DFT results

HfCaLi2F8 [I-4], T/K = 300
functional: r2SCAN meta-GGA
50% thermal conductivity accumulation frequency at 100 nm grain size: 58 cm⁻¹
90% thermal conductivity accumulation frequency at 100 nm grain size: 212 cm⁻¹

SrCa2WN4 [Pbca]
functional: r2SCAN meta-GGA
total (electronic + ionic) dielectric constant: 13.3